Calculated properties

Crystal	Symmetry	System	Theory	Remark	Result
α-gallium nitride	-	N-site Cl (Cl_N), direction-averaged, q = +2, n_def = 1e20 cm⁻³, carrier-phonon scattering not included	PBEsol (partly with r2SCAN force constants) + T-matrix and Boltzmann transport	the same calculation in r2SCAN missed its lab check on dopants that give free carriers; the defect's scattering is probably a little low	lattice thermal conductivity at 200 K 174 W/(m K); lattice thermal conductivity at 400 K 88.2 W/(m K); lattice thermal conductivity at 600 K 62.0 W/(m K)
CH3NHC(a) → CH2NHC(a) + H(a) on the Ru(10-11) facet	-	-	r2SCAN+rVV10//rev-vdW-DF2	not checked against measurements	reaction energy (each species adsorbed separately) -0.11 eV
gas-phase dissociative ionization e⁻ + SiF2(NEt2) → SiF(NEt2) + F⁺ + 2 e⁻	-	-	r2SCAN-D4//ωB97X-D3(BJ)	not checked against measurements	thermochemical threshold energy at 0 K 22.26 eV
Ge-H scission by H2O (aq., GeH2(SiH3)-H cluster for SiGe)	-	direct pathway with no adduct intermediate, in pure water, 3 extra water molecules treated explicitly	PBE0-D3(BJ)/SMD//B3LYP-D4	this method missed its lab check; ωB97M-V's barriers for Ge and SiGe are far above those from measured etch rates	Gibbs energy barrier at 25 °C (largest rise from the reactants or any minimum reached first) 177.4 kJ/mol; log10 of the Eyring rate per bond in s⁻¹ (25 °C, in pure water) -18.3
alpha-Al2O3	R-3c	F on O's site, charge -1, F relaxed off the site, like an interstitial beside a vacancy, no free-carrier scattering, 1e20 defects/cm³, averaged over directions	r2SCAN + T-matrix and Boltzmann transport	this method missed its lab check on dopants that give free carriers; the defect's scattering is probably a little low	lattice thermal conductivity at 300 K (free paths limited by boundaries to 20 nm) 10.6 W/(m K); lattice thermal conductivity at 300 K (free paths limited by boundaries to 100 nm) 15.8 W/(m K); lattice thermal conductivity at 300 K (free paths limited by boundaries to 1000 nm) 21.7 W/(m K)
gaseous W(OMe)2⁻	-	quartet, anion of: dimethoxotungsten	r2SCAN-D4//ωB97X-D3(BJ)	the ion is at best metastable	electronic energy of the doublet relative to the quartet 0.10 eV
unsupported (101) nanosheet comprising 4 cationic layers of orthorhombic Pca21-HfO2	-	polar axis: c, cell area: 36 Å², adsorbed H2O: 3 per face, H⁺ moved from positive to negative face: 1	r2SCAN on r2SCAN+rVV10 geometries	not checked against measurements; sensitive to the arrangement of H	vacuum level at the polarization's positive face minus that at its negative face 1.15 eV
NHN(a) → NH(a) + N(a) on the Mo(111) facet	-	-	RPBE//rev-vdW-DF2	not checked against measurements	reaction energy (each species adsorbed separately) -1.87 eV
(101) surface of α-cristobalite SiO2 with 4.9 NH2 groups per nm²	-	band of the umbrella of CH3 bonded to C (3 modes per cell) at the reacting site after the step N-H* + Hf(NEtMe)4 → N-Hf(NEtMe)3* + HNEtMe, 1.6 nm² supercell	r2SCAN+rVV10	such values missed their lab check in r2SCAN+rVV10; one of several forms of this termination; the product may have lower forms	harmonic wavenumber (intensity-weighted mean) 1387 cm-1
amorphous ternary oxide containing indium and zinc in a mole ratio of 1 to 1	-	O atom (neighbours Zn at 2.07 Å (which has 4 O), In at 2.13 Å (5 O), In at 2.14 Å (5 O), In at 2.14 Å (5 O); 2.26 Å from the defect) at an O vacancy (charge +2; the missing O was bonded to 4 In; nearest metals In at 2.3 Å, In at 2.3 Å, In at 2.3 Å, In at 2.5 Å and In at 3.3 Å)	LAK ΔSCF on r2SCAN geometries	not checked against measurements; a learned potential made the glass; the structure isn't a minimum in HSE06; includes a lasting rearrangement of the glass; without the cell's charged background, about 0.2 eV higher per unit of positive charge	core-level O 1s binding-energy shift (relative to its element's mean in the defect-free film) 0.53 eV
α-aluminium fluoride	R-3c	Al-site Sb (Sb_Al)	r2SCAN with HSE06 band edges	such peaks were too low in GaN	emission peak if radiative (electron capture at charge +1) 4.44 eV
amorphous oxide with a metal composition of In:Ga:Zn = 1:3:2	-	Ga atom (bonded to 4 O at 1.81 to 1.89 Å) (the lower in coupling of 2 such), quenched structure 4, no defects	LAK on r2SCAN geometries	such values missed their lab check; a learned potential made the glass; the sign means little, as η is near 1	quadrupole coupling C_Q of ⁷¹Ga 13.8 MHz
otherwise pristine Si(001)-2×1 surface except for one C atom located just underneath the site	-	reaction SiH2Cl* → SiH2* + Cl* (decomposition of an adsorbed fragment; the group's Cl moves to a surface Si atom that is two bonds from its site, and its Si atom bonds to a surface Si atom that is two bonds from its site) at the two atoms of one dimer (Si-SiH2Cl and Si-Cl), surface cell area 2.36 nm²	transition-state theory on rev-vdW-DF2//r2SCAN+rVV10	r2SCAN+rVV10 missed its lab check on barriers; a state with two lone dangling bonds may have a lower, spin-polarized form; other bonds change too	log10 of the rate constant of crossing the barrier in s⁻¹ (400 °C) 6.9; log10 of the rate constant of crossing the barrier in s⁻¹ (600 °C) 8.3; log10 of the rate constant of crossing the barrier in s⁻¹ (800 °C) 9.2; log10 of the rate constant of crossing the barrier in s⁻¹ (1000 °C) 9.8
ferroelectric lithium niobate	-	Nb-site Ru (Ru_Nb), chemical potentials referenced to the elemental phases	rev-vdW-DF2 with HSE06 band edges	not checked against measurements	formation energy with Fermi level in mid gap 6.96 eV; most stable charge with Fermi level in mid gap 0.00 e
gaseous SnCl3(OCH2CF3)⁻	-	doublet, anion of: trichloro(2,2,2-trifluoroethoxo)tin	ωB97X-D3(BJ)	-	zero-point energy 1.362 eV
the gas-phase dissociative ionization e⁻ + Zr(SiMe3)Cl3 → Zr(SiMe3)Cl2 + Cl⁺ + 2 e⁻	-	-	r2SCAN-D4//ωB97X-D3(BJ)	not checked against measurements	thermochemical threshold energy at 0 K 18.33 eV
WS2/MoS2/WS2 trilayer with AbA BaB AbA stacking	-	bottom-up stacking notation, uppercase anions, strained into a commensurate 1×1 cell	rev-vdW-DF2 with spin-orbit coupling	not checked against measurements	valence band maximum relative to the vacuum above (at Γ) -5.520 eV; share of the valence band maximum on layer 1 from the bottom 24 %; share of the valence band maximum on layer 2 from the bottom 52 %; share of the valence band maximum on layer 3 from the bottom 24 %; conduction band minimum relative to the vacuum above (at 0.53 of the way from Γ to K) -4.435 eV; share of the conduction band minimum on layer 1 from the bottom 22 %
amorphous oxide with a metal composition of In:Ga:Zn = 2:1:3	-	In atom (with a share of the trapped electrons; neighbours O at 2.07, 2.19, 2.24 and 2.34 Å; nearest metal In at 2.98 Å; 3.42 Å from the defect) at an O vacancy holding one H (charge -1; as H on metal; the missing O was bonded to 2 In and 1 Zn; nearest metals Zn at 1.8 Å, In at 2.1 Å, In at 2.3 Å, In at 3.3 Å and In at 3.4 Å)	r²SCAN	not checked against measurements; a learned potential made the glass; metals trap two of the electrons, and in HSE06 such forms are almost never as stable as charge +1; includes a lasting rearrangement of the glass; without the cell's charged background, about 0.2 eV higher per unit of positive charge; with the core hole its sign may differ	initial-state In 1s binding-energy shift (relative to its element's mean in the defect-free film) 0.20 eV; initial-state In 1s binding-energy shift (relative to the same atom without the defect) 0.34 eV
bare (001) surface of monoclinic WO3	-	reaction MoO2Cl2 → MoO2Cl* + Cl* (dissociative adsorption), surface cell area 1.08 nm²	RPBE//r2SCAN+rVV10	r2SCAN+rVV10 missed its lab check on barriers	activation barrier (from the adsorbed state) 0.91 eV; transition-state energy (relative to the separated reactants) 1.15 eV; reverse barrier 0.09 eV; overall barrier (largest rise from any state to a later one) 1.15 eV
an isolated pair of neutral Tl and Bi atoms	-	lowest electronic state found, relative to the separate atoms	scalar-relativistic MP2	not checked against measurements; lacks spin-orbit coupling, which matters here	interaction energy (1.2 Å apart) 181.9 eV; interaction energy (1.3 Å apart) 117.4 eV; interaction energy (1.4 Å apart) 76.05 eV; interaction energy (1.5 Å apart) 49.30 eV; interaction energy (1.6 Å apart) 31.86 eV; interaction energy (1.8 Å apart) 12.87 eV
Ge (germanium)	Fd-3m	Ge PKA, one simulation of a primary knock-on atom with 4 bonds to germanium, 0 K cell of 144 atoms, launched with 17.2 eV roughly 3° off [100] and 52° from head-on toward a bonded neighbor, launch line passing 1.9 Å from the germanium atom 1.5 Å ahead	r2SCAN molecular dynamics	-	kinetic energy of the struck atom (at 663.73 fs) 0.25 eV
zinc blende cadmium sulphide	-	Cd-site Cu (Cu_Cd), best-case growth conditions for incorporation, μ_Cu = -0.2 eV and μ_Cd = -1.24 eV with the elemental standard states as zero	r2SCAN with HSE06 band edges + a polaron self-interaction correction	not checked against measurements	formation energy with Fermi level at valence band top (charge 0) 0.48 eV; formation energy with Fermi level in mid gap 0.48 eV
amorphous SiBCN with 8% H (modelled as Si28B24N54C8H10)	-	reaction B-C + HF → B-F + H-C of one molecule with one B-C bond, at one 1.78 Å bond picked as typical, with the attacked B bonded to 3 N and 1 C, and the leaving C to 3 B and 1 Si at angles of 81°, 94° and 122° to the bond	r2SCAN+rVV10	this method missed its lab check on reaction energies; the glass is a bond-switching model; this glass's gap and easiest reactions may be those of defects; the molecule splits at another bond first	free energy of reaction (each gas at 1 bar, 25 °C) 0.45 eV; free energy of reaction (each gas at 1 bar, 400 °C) 1.07 eV; free energy of reaction (each gas at 1 bar, 900 °C) 1.90 eV
an isolated pair of neutral He and S atoms	-	lowest electronic state found, relative to the separate atoms	scalar-relativistic MP2	not checked against measurements	interaction energy (0.6 Å apart) 63.63 eV; interaction energy (0.7 Å apart) 35.56 eV; interaction energy (0.8 Å apart) 20.11 eV; interaction energy (0.9 Å apart) 11.61 eV; interaction energy (1 Å apart) 6.974 eV; interaction energy (1.1 Å apart) 4.475 eV